DFT results

hybrid DFT (HSE06) predicts that Zr2Se in P63/mmc, #194 has a density of states within about 0.2 eV of the Fermi energy of 0.403 states/eV per atom.